DFT results

calcium gadolinium terbium nitride CaGd₃Tb₄N₈ (R3̄m) by r²SCAN => shear elastic modulus 102 GPa, Young's modulus of elasticity 250 GPa